DFT results

1. MgMn2I6 in C2/m: r2SCAN+U+rVV10 density of states effective mass of holes 2.9 mₑ, VB effective density of states at room temperature 1.2e+20 cm^-3, valence-band separation E$_{v1}$ − E$_{v2}$ within the VBM spin channel 0.04 eV
2. TiYBa$_{2}$O$_{6}$ in #225: DFT (r2SCAN) saturation magnetization 0.079 T, spin polarisation at the Fermi level -100 %
3. BaH$_{2}$SiP$_{4}$O$_{14}$ in #2: r2SCAN shifted to the HSE06 gap refractive index in the long-wavelength limit 1.60, ε$_{inf}$ 2.56, refractive index at 589 nm 1.61, birefringence in the long-wavelength limit 0.039, birefringence at a wavelength of 589 nm 0.041, Abbe number 88
4. PuSr$_{2}$Cs$_{2}$O$_{6}$ in #12: r2SCAN+U net magnetic moment μ 0.18 μB/atom
5. Ir$_{2}$PdSr$_{4}$O$_{9}$ in #1: DFT (r2SCAN) hull distance 9 meV/atom, cohesion energy 5.20 eV/atom, crystal density 7.37 g/cm³, formation energy with SOC -2.023 eV/atom
6. ZnTiSc$_{2}$ in #123: DFT (r2SCAN) logarithmic volume derivative of the magnetic moment 1.48, bulk modulus 74.3 GPa
7. Ru3AlGe2 in Cmmm: DFT (r2SCAN) reflectivity at 450 nm 50 %, reflectivity at 550 nm 41 %, reflectivity at 633 nm 37 %, reflectivity at 650 nm 35 %
8. Rh$_{3}$PaH in #221: DFT (r2SCAN) optical absorption per unit volume of a small spherical particle in water between 400 and 700 nm 7.1 μm²/μm³, optical absorption per unit volume of a small spherical particle in water between 700 and 1350 nm 5.6 μm²/μm³
9. VSr$_{2}$F$_{6}$ in #14: r2SCAN+U hull distance 67 meV/atom, crystal density 4.17 g/cm³
10. SrAl$_{2}$Se$_{4}$O$_{12}$ in #2: DFT (r2SCAN) electron effective mass m* 2.70 mₑ
11. AlZr$_{4}$Ge in #124: DFT (r2SCAN) mean imaginary part of the interband dielectric function from 800 to 2500 nm 32
12. Na2BaPbBr6 in R3: r2SCAN+rVV10 n(Ba 5p) per atom summed over filled states 6.0, DOS-weighted average of E − E$_{VBM}$ over occupied Ba 5p states -11.50 eV, n(Pb 6s) per atom summed over filled states 2.0, DOS-weighted average of E − E$_{VBM}$ over occupied Pb 6s states -6.20 eV, n(Pb 6p) per atom summed over filled states 1.3, n(Br 4p) per atom summed over filled states 5.6
13. CrPt4CuGa2 in P4/mmm: DFT (r2SCAN) elastic modulus c$_{11}$ 262 GPa, elastic modulus c$_{12}$ 176 GPa, elastic modulus c$_{13}$ 174 GPa, elastic modulus c$_{33}$ 266 GPa, elastic modulus c$_{44}$ 82.2 GPa, elastic modulus c$_{66}$ 112 GPa
14. LiN3O4·2H2O in C2/c: r2SCAN+rVV10 n(N 2p) per atom summed over filled states 2.2, DOS-weighted average of E − E$_{VBM}$ over occupied N 2p states -4.84 eV, n(H 1s) per atom summed over filled states 0.4, DOS-weighted average of E − E$_{VBM}$ over occupied H 1s states -5.79 eV, n(O 2p) per atom summed over filled states 4.6, DOS-weighted average of E − E$_{VBM}$ over occupied O 2p states -2.59 eV
15. VAg$_{2}$LiS$_{4}$ in #121: DFT (r2SCAN) m$_{h}$ (∥ ab) 1.2 mₑ, c-axis hole effective mass 47 mₑ
16. AgRuLa$_{2}$ in #225: DFT (r2SCAN) DOS(E$_{F}$) 0.68 per eV per atom